First-principles data

Nb3B4 (Immm, #71) by r2SCAN + spin-orbit coupling + Boltzmann transport (remark: the same calculation in r2SCAN missed its lab check) => phonon-limited resistivity at 373 K (along a) 11.1 μΩ cm, phonon-limited resistivity at 373 K (along b) 14.6 μΩ cm, phonon-limited resistivity at 373 K (along c) 15.9 μΩ cm, phonon-limited resistivity at 373 K (averaged over directions) 13.5 μΩ cm
MoB-type tungsten monoboride by RPBE + Boltzmann transport (remark: the same calculation in r2SCAN missed its lab check) => phonon-limited resistivity at 373 K (along a) 20.3 μΩ cm, phonon-limited resistivity at 373 K (along c) 28.1 μΩ cm, phonon-limited resistivity at 373 K (averaged over directions) 22.4 μΩ cm